Simulation summary

compound  space group  case  method  remark  result
amorphous MgAl2O4  -  reaction Al-O + H2O → Al-OH + H-O of one molecule with one Al-O bond, at one 1.75 Å bond picked for a low product, with the attacked Al bonded to 4 O, and the leaving O to 2 Al and 1 Mg at angles of 96° and 132° to the bond, in the product  r2SCAN+rVV10  a learned potential made the glass; other bonds change too; the molecule falls apart with no barrier; the attacked bond doesn't fully break  Bader charge of the attacked Al 2.49 e; Bader charge of the leaving O -1.52 e; Bader charge of the molecule's O -1.50 e; Bader charge of the transferred H 0.65 e
HfF4(100) with one added HfF4 unit  -  reaction HfBr* + 3 F* → HfF3Br(g) at the added Hf atom (originally bonded to 6 F), 1.52 nm² cell  ωB97M-V//r2SCAN+rVV10  not checked against measurements  desorption energy of the etch product 2.09 eV
C adatom on Ni/Si-terminated NiSi(111)  -  -  optB88-vdW//rev-vdW-DF2  the same calculation in rev-vdW-DF2 missed its lab check; the surface itself rearranges  formation energy (against CH4(g) and H2(g)) 1.96 eV
aqueous In(OH)F(H₂O)-OIn(OH)₂(H₂O) + H₂O₂ reaction (In–O cleaved, etchant O–O bond preserved, In₂O₃ cluster model)  -  1 M etchant, 3 more waters treated explicitly, bond from the metal to the incoming group forms first  ωB97M-V/C-PCM//B3LYP-D4  this method missed its lab check; in ωB97M-V/SMD it lies below a neighboring minimum, so is no barrier from that side; includes the metal's uptake of water; the metal may hold too few waters; forms with a further bridge, which can be much lower, were left out  Gibbs energy of the second transition state relative to the separated reactants (H transfer, 25 °C) -64.5 kJ/mol
unsupported 6-cation-layer (001) slab cleaved from ferroelectric o-ZrO₂ (Pca21)  -  polar axis along c, under -3% biaxial strain, 1 OH⁻ adsorbed on the positive surface and 1 H⁺ on the negative surface per 25 Å² cell  HSE06 on r2SCAN+rVV10 geometries  not checked against measurements; rough, as the bare film leaves this phase  energy change from the bare film (per pair of charges put on the faces, taking up H2O, negative if favorable) -0.089 eV
CH₃C(CH₂)O/Mo(110)  -  -  optB88-vdW//rev-vdW-DF2  the same calculation in rev-vdW-DF2 missed its lab check  formation energy (against CH4(g), H2O(g) and H2(g)) 0.97 eV
InGaZnO₄ (amorphous, quench rate = 3 K/ps)  -  O atom (neighbours Ga at 1.85 Å (which has 5 O), Zn at 2.07 Å (5 O), In at 2.12 Å (6 O); H at 2.16 Å; 2.16 Å from the defect) at interstitial H (charge 0; as H on metal; nearest metals Zn at 1.8 Å, Ga at 2.2 Å, Zn at 2.4 Å, Zn at 2.6 Å and Ga at 2.7 Å)  LAK on r2SCAN geometries  a learned potential made the glass; this form is never the stable one in HSE06  isotropic ¹⁷O hyperfine coupling -44.0 MHz; principal ¹⁷O hyperfine value (smallest in size) -16.2 MHz; principal ¹⁷O hyperfine value (middle in size) -17.0 MHz; principal ¹⁷O hyperfine value (largest in size) -98.8 MHz
cleavage of oxygen from surface-bound MoOBr₃, with MoBr₃ and O both staying adsorbed, on tetragonal MoSi₂(112) terminated by silicon  -  -  r2SCAN+rVV10//rev-vdW-DF2  this method puts whole depositions too far uphill  reaction energy (each species adsorbed separately) -0.75 eV
an adatom of Zr on free-standing monolayer 2H-MoS2  -  -  HSE06  the same atoms are lower as another defect; not checked against measurements  formation energy when neutral (from hcp Zr) 3.20 eV
bixbyite In₂O₃  Ia3̄, cubic  Cr(In), C2-symmetric In site, charge +1, 2 unpaired electrons, no free-carrier scattering, 1e20 defects/cm³  PBEsol (partly with r2SCAN force constants) + T-matrix and Boltzmann transport  the same calculation in r2SCAN missed its lab check on dopants that give free carriers; leaves out scattering by the defect's spin or reorientation  lattice thermal conductivity at 300 K (with only the defect's mass change) 12.5 W/(m K)
amorphous GaZnO_x (Ga/Zn = 1/5)  -  O atom (neighbours Ga at 1.88 Å (which has 4 O), Zn at 2.01 Å (4 O), Zn at 2.06 Å (4 O), Zn at 2.17 Å (4 O)), no defects, quench #1  r2SCAN ΔSCF  not checked against measurements; a learned potential made the glass  core-level O 1s binding-energy shift (relative to its element's mean in the defect-free film) -0.01 eV
amorphous In-Zn oxide (In:Zn = 1:5)  -  In atom (bonded to 6 O; 2.54 Å from the defect) at interstitial H (charge -1; as H on metal; nearest metals Zn at 1.7 Å, Zn at 1.9 Å, In at 2.5 Å, Zn at 2.6 Å and Zn at 2.7 Å)  r2SCAN  not checked against measurements; a learned potential made the glass; usually not the lowest form at this charge; without the cell's charged background, about 0.2 eV higher per unit of positive charge; with the core hole its sign may differ  initial-state In 1s binding-energy shift (relative to its element's mean in the defect-free film) -0.12 eV; initial-state In 1s binding-energy shift (relative to the same atom without the defect) 0.29 eV
amorphous HfO₂ with 6.7 OH/nm²  -  H2O adsorbed on a full inhibitor layer of methanesulfonic acid (bound by MeSO3H + OH* → CH3SO3* + H2O; 4.2 per nm²), 1.19 nm² supercell  transition-state theory on r2SCAN+rVV10  this method missed its lab check on layers' densities and losses; one patch of a glass that a learned potential made  Arrhenius activation energy of molecular desorption (250 °C) 0.90 eV; log10 of the prefactor of molecular desorption in s⁻¹ (250 °C) 16.6; log10 of the rate constant of molecular desorption in s⁻¹ (150 °C) 5.8; log10 of the rate constant of molecular desorption in s⁻¹ (250 °C) 7.9; log10 of the rate constant of molecular desorption in s⁻¹ (350 °C) 9.3; log10 of the rate constant of molecular desorption in s⁻¹ (450 °C) 10.2
transition state of the gas-phase reaction Mo(CO)5 + Si(OH)(NH2)3 → MoH(OSi(NH2)3)(CO)5  -  singlet path; second reactant: a molecular model of a silanol on nitride; surface modeled: silicon nitride  ωB97X-D3(BJ)  -  H-O distance (breaking bond) 1.55 Å; H-O Mayer bond order (breaking bond) 0.18; Mo-H distance (forming bond) 1.71 Å; Mo-H Mayer bond order (forming bond) 0.49; Mo-O distance (forming bond) 2.18 Å; Mo-O Mayer bond order (forming bond) 0.46
TiO₂ (rutile)  -  (110) film at +1% biaxial strain, space group Imma, the ideal rutile cell's axes a ≤ b, single domain at 0 K and fixed strain  PBEsol  the same calculation in r2SCAN+rVV10 missed its lab check; undoped rutile TiO2 comes out much too soft  mean static permittivity 750; static permittivity normal to the film 224; static permittivity along a 209; static permittivity along b 209; static permittivity along c 1830
chromium-doped tetragonal ZrO₂ (space group P42/nmc) with Cr on 12.5% of its cation sites and compensating vacancies on 3.12% of its O sites  -  zero pressure, one Zr₂₈Cr₄O₆₂ SQS  HSE06  not checked against measurements; the tetragonal cell is distorted, and is tetragonal only on average  mean optical permittivity 4.73
NiAl(110) slab, initially bare, with F surface coverage of 17.3 atoms per square nanometre  -  removal of one surface atom as NiF2(g), 0.92 nm² surface cell  RPBE//r2SCAN+rVV10  not checked against measurements; a rebuilt layer, which a real surface needn't reach; an upper bound  removal energy (at the easiest site found, with any ligands taken from the surface) 4.74 eV
OH-terminated α-cristobalite SiO₂(101) with 4.9 single Si-OH groups per nm²  -  band of the bend of OH bonded to Hf (2 modes per cell) at the reacting site before the step Hf-O-H* + SiH3(NiPr2) → Hf-O-SiH3* + HNiPr2 (earlier: HfCl4 binds at O-H and loses Cl as HCl, then H2O replaces the grafted group's Cl with OH, releasing HCl (three times)), cell area 1.6 nm²  rev-vdW-DF2  such values missed their lab check in r2SCAN+rVV10; less sure, as it couples to atoms that were held  harmonic wavenumber (intensity-weighted mean) 636 cm-1
antipolar orthorhombic (Pbca) ZrO2 with Sr on 3.12% of the cation sites and compensating vacancies on 1.56% of the O sites  -  clamped to the polar phase's (001) plane at 0% biaxial strain, in its own lowest orientation, one quasi-random Zr31SrO63 cell  HSE06 on r2SCAN+rVV10 geometries  not checked against measurements  highest filled level relative to the polar Pca21 film's (aligned at the anions) -0.10 eV; lowest empty level relative to the polar Pca21 film's (aligned at the anions) 0.19 eV
beta-Ga2O3  C2/m  Hf on Ga's site next to N on O's site, charge 0, at a 4-fold site of O and a 6-fold site of Ga, C1 symmetry, local vibrational mode: the only one, mainly a stretch of Ga-N  PBEsol at r2SCAN's lattice  its lab check passed, but had no case like this; may lie within the host's longitudinal optical band  harmonic wavenumber 816 cm-1
gaseous WBr  -  name: tungsten monobromide  CCSD(T)//ωB97X-D3(BJ)  not checked against measurements; includes a large, rough spin-orbit shift  vertical ionization energy 7.92 eV; adiabatic ionization energy 7.79 eV; vertical electron affinity 1.67 eV
interstitial H near the Si₄O₅N₂/Si(001) interface  -  interface 1, 5.5 Å deep in Si, 2 bonded Si neighbours when charged +1, 1 when charged -1  HSE06  one site in one model; its depth differs with its charge  net spin moment (charge state -1) 0.00 μB; length of the H atom's shortest bond, to Si (charge state -1) 1.665 Å; intrinsic atomic orbital (IAO) charge of the H atom (charge state -1) -0.24 e
amorphous GaZnO_x (Ga/Zn = 1/1)  -  O atom (bonded to 2 Ga and 1 Zn at 1.84 to 2.02 Å), no defects, quench #2  HSE06 on r2SCAN geometries  such values missed their lab check; a learned potential made the glass  quadrupole coupling C_Q of ¹⁷O 5.53 MHz
RhF₅  P2₁/c, monoclinic  -  RPBE//rev-vdW-DF2  open d shells are described poorly without a U; on a k-mesh that can miss the band edges  computed band gap 0.14 eV
zinc-blende AlP  F-43m  interstitial Mo  DD-RSH-CAM  a lower state may be missing; this method missed its lab check on levels  emission width at 300 K (hole capture at charge 0) 0.27 eV
Ti₅Si₃  P6₃/mcm, hexagonal  Ag(Si)  r2SCAN  not checked against measurements  solution energy (against bulk Ag and bulk Si) 3.01 eV
hydroxylated α-Al₂O₃(0001) surface with 15.3 bridging OH groups per nm²  -  C atom (in C4H13N2Si; bonded to 3 H and N; one of 4 alike) of the adsorbed product of the step O-H* + SiH(NMe2)3 → O-SiH(NMe2)2* + HNMe2, coverage 0.73 × 10¹⁴ cm⁻²  PBEsol ΔSCF on r2SCAN+rVV10 geometries  not checked against measurements; the product may have lower forms  core-level C 1s binding-energy shift (relative to C bonded to 3 H and N in gaseous SiH(NMe2)3) -0.84 eV
gaseous TaCl4(OtBu)  -  name: (tert-butoxo)tetrachlorotantalum  ωB97M-V//ωB97X-D3(BJ)  not checked against measurements  adiabatic ionization energy 9.58 eV; vertical electron affinity 1.86 eV; adiabatic electron affinity 2.17 eV; anion vertical detachment energy 2.51 eV
SiO₂ on (001)-oriented Si  -  added S atom (bonded to 1 H at 1.34 Å and 1 Si at 2.12 Å with an angle of 91°; 2.7 Å into the amorphous SiO2 from the interface) at a Si dangling bond (backed by three O) with added SH (charge 0; 3.3 Å into the amorphous SiO2 from the interface) in a stack  HSE06  one small model of the interface  intrinsic-atomic-orbital (IAO) charge of S (ground state) -0.30 e
bare (0001) face of ruthenium  -  reaction [C6H17N2Si]* + Ta(NMe2)5 → NMe2* + [C6H17N2Si]Ta(NMe2)4* (Ta(NMe2)5 = pentakis(dimethylamido)tantalum) at a full inhibitor layer of bis(dimethylamino)dimethylsilane (bound by SiMe2(NMe2)2 → SiC6H17N2* + ½ H2; 1.9 per nm²), cell footprint 1.57 nm², gas pressure set to 10 Pa  transition-state theory on optB88-vdW//r2SCAN+rVV10  not checked against measurements; from a constrained structure, not a true saddle; with estimated vibrations  log10 of the rate constant of the reaction from the adsorbed state in s⁻¹ (250 °C) -22.4
dissociative electron ionisation of an isolated P(O)H molecule giving neutral PO, H⁺ and 2 outgoing electrons  -  -  r2SCAN-D4//ωB97X-D3(BJ)  not checked against measurements  thermochemical threshold energy at 0 K 16.30 eV
Si-H oxidation of SiH₂F-H by CH3COOOH(aq)  -  3 additional explicit water molecules, 1 M etchant, stepwise oxidation  ωB97M-V/SMD//B3LYP-D4  this method missed its lab check  Gibbs energy barrier at 25 °C (largest rise from the reactants or any minimum reached first) 88.8 kJ/mol; log10 of the Eyring rate per bond in s⁻¹ (25 °C, 1 mol/L of etchant) -2.8; log10 of the second-order Eyring rate constant per bond in L mol⁻¹ s⁻¹ (25 °C, dilute limit) -2.8